Calculated properties

r2SCAN ΔSCF on r2SCAN+rVV10 geometries run on bare C54-phase TiSi2(001), surface Ti atom (bonded to 2 H and 8 Si, and to Si of the adsorbate; 0.1 Å above the adsorbate-free surface's top heavy atom) beside reacted trisilylamine (split into H8NSi3 (on Si and Ti) and H (on Si and Ti)), coverage 0.64 per nm² (remark: its lab check passed, but had no case like this; the thin slab distorts; the surface is metastable, as it has a lower form; its calibration, in a metal, may not carry over; other products may be lower) finished: Ti 2p3/2 binding energy (referenced to the Fermi level, calibrated to one measured line) = 454.01 eV
PBEsol ΔSCF on r2SCAN+rVV10 geometries run on bare (100) face of TiN, surface Ti atom (bonded to 5 N, and to O of the adsorbate; 0.1 Å below the adsorbate-free surface's top heavy atom; one of 2 alike) beside intact adsorbed CF3COOH, coverage 0.86 per nm² (remark: its lab check passed, but had no case like this; its calibration, in a metal, may not carry over; at best metastable, as a reacted form is lower) finished: Ti 2p3/2 binding energy (referenced to the Fermi level, calibrated to one measured line) = 454.80 eV